We ran harmonic transition-state theory on r²SCAN+rVV10//rev-vdW-DF2 on the Langmuir–Hinshelwood step MoO2Cl2* + Si* → MoO2Cl* + SiCl* on the (110) surface of Mo precovered with 16.9 Si per nm² (1.12 nm² of surface per periodic cell) (remark: the same calculation in rev-vdW-DF2 missed its lab check on clean surfaces' barriers; the surface itself rearranges) and found that its log10 of the reverse reaction rate per site in s⁻¹ at unit coverages and 300 °C is -0.4.
We ran harmonic transition-state theory on r²SCAN+rVV10//rev-vdW-DF2 on the reaction TiF* + H* → Ti* + HF* on Al-terminated Al3Ti(110) (remark: the same calculation in rev-vdW-DF2 missed its lab check on barriers) and found that its log10 of the reverse reaction rate per site in s⁻¹ at unit coverages and 300 °C is 11.2.